Simulation summary

| compound | symmetry | case | method | remark | ionization potential [eV] |
|---|---|---|---|---|---|
| orthorhombic TiVO<sub>4</sub> | C222<sub>1</sub> | (110) surface, 9.2 Å thick film | r2SCAN+D3(BJ) | doubtful: the cells may differ in a second way, such as a distortion that only some of them made, so their differences needn't come from the stated change | 5.25 |